Computed values

compound & symmetry & system & functional & surface energy per unit area [J m⁻²] \\
\hline
ScFeGa5 & P4/mmm & (001) face & r²SCAN & 1.23 \\
Al7CrO12 & R-3 & (10-11) face & r²SCAN & 1.87 \\
Al2SiO & R-3m & (11-26) face & r²SCAN & 0.47 \\
YCu2 & P6/mmm & (10-11) face & r²SCAN & 1.21 \\